Calculated properties

With GGA-PBE, we obtain for monoclinic Pb6S5Se (C2/m, no. 12) (remark: doubtful: it includes the strain energy of another functional's geometry) an E_f of -0.55 eV per atom.
Experiment gives Fe (phase not stated) a mean surface energy of 2.1 J/m² (generally measured just below melting point). Calculations on a (001)-oriented surface of cubic iron (Fe) (Fm-3m, no. 225) (8.5 Å thick film) with PET-OMat-S (machine-learned potential) yield a specific surface energy of 2.59 J/m2.